[r²SCAN] TiFeGa in I4mm, on the lattice of VFeGa: elastic-constant Debye temperature TD = 473.7 K